Simulation summary

Calculations on substitutional Fe (FeTa) in tantalum metal (#136) (the lowest of the inequivalent sites) with optB86b-vdW on r2SCAN geometries yield a magnetic moment of Fe of 0.37 μB. Calculations on Fe diffusing interstitially in Ti₂AlN (#194) with DFT (r2SCAN) yield a magnetic moment of Fe (at the transition state) of 2.19 μB, a relaxation volume (at the transition state) of 9.9 Å³, a shortest Fe-Al distance (at the transition state) of 2.20 Å and a shortest Fe-Ti distance (at the transition state) of 2.45 Å.